## V_O near the HfO2/Si(001) interface, 2.7 Å into the amorphous HfO2 from interface 1, the upper (001) face of Si against HfO2, total charge 0, reaction: the O vacancy + H2 → 2 H on its cations
hybrid DFT (HSE06) results
remark: one path at one site in one model; the start was held apart, and is no minimum; the H2 is bound to the site; not checked against measurements
energy of the initial state relative to the neutral site alone and H2 in the gas: 0.65 eV

## V_O near the SiO2/Si(110) interface, 0.1 Å into the Si from interface 1, total charge 0, reaction: Si-Si + H2 → Si-H + H-Si
HISS results
remark: one path at one site in one model; not checked against measurements
energy of the initial state relative to the neutral site alone and H2 in the gas: 0.09 eV
energy of the transition state relative to the neutral site alone and H2 in the gas: 2.40 eV
energy of the final state relative to the neutral site alone and H2 in the gas: -0.27 eV